Computed values

With PBEsol ΔSCF on r2SCAN+rVV10 geometries, we obtain for a surface O atom (bonded to 2 Si, and to Al of the adsorbate; 3.0 Å below the adsorbate-free surface's top heavy atom) beside the adsorbed product of the step O-H* + AlMe3 → O-AlMe2* + CH4 on dehydrated amorphous SiO₂ with strained, exposed Si sites and 1.4 free OH/nm² (surface concentration Γ = 0.69 nm⁻²) (remark: its lab check passed, but had no case like this; one small patch, and a learned potential made the glass; the surface is metastable, as it has a lower form; the product may have lower forms) an O 1s core ionization energy (relative to the vacuum level of the surface with no adsorbate, calibrated using one experimental peak) of 538.81 eV and an O 1s binding energy shift relative to the substrate peak of 0.64 eV.